Simulation summary

Crystal, System, Theory, Thermoelectric power (TEP) at 900 K with doping of 1e+18 per cubic centimetre [μV K⁻¹], Thermoelectric power (TEP) at 900 K with doping of 1e+19 per cubic centimetre [μV K⁻¹], Thermoelectric power (TEP) at 900 K with doping of 1e+20 per cubic centimetre [μV K⁻¹], Thermoelectric power (TEP) at 900 K with doping of 1e+21 per cubic centimetre [μV K⁻¹]
schiavinatoite (NbBO4), electron carriers, HSE06 + spin-orbit coupling, -853, -654, -456, -256